DFT results

Formula & Functional & Activation barrier from the adsorbed reactant [eV] \\
\hline
the reaction CH2C* → CH2* + C* on Ru(10-11) & RPBE//rev-vdW-DF2 & 1.18 \\